formula; space group; system; theory; remark; thermopower at 600 K for a doping level of 1e+18 cm⁻³ [uV/K]; thermopower at 600 K for a doping level of 1e+19 cm⁻³ [uV/K]; thermopower at 600 K for a doping level of 1e+20 cm⁻³ [uV/K]; thermopower at 600 K for a doping level of 1e+21 cm⁻³ [uV/K]
Ba2Ag2HfSe5; C2/m; holes; HSE06+SOC; -; 487; 293; 129; 61
GaAgTe2; P-4m2, #115; p-type transport; r2SCAN+SOC; The undoped crystal's own electrons and holes change the coefficient by 10 μV/K or more up to 10¹⁹ per cm³ at 300 K, up to 10¹⁹ at 600 K and up to 10²⁰ at 900 K, and the second set's often at heavier doping and lower temperature too. Those values, of which some even have their sign reversed, hang on the gap, and on giving electrons and holes the same relaxation time. r2SCAN usually makes a gap too narrow. HSE06 gives these bands a gap of 0.31 eV; -89; 27; 172; 83
SnSrS3; Pnma, #62; electron carriers; HSE06+SOC; -; -607; -410; -218; -66
C6H10N3O6PZn; P-1, #2; electron carriers; r2SCAN+SOC; The electrons are so heavy that they may hop rather than move in bands, which the calculation assumes; -756; -558; -359; -160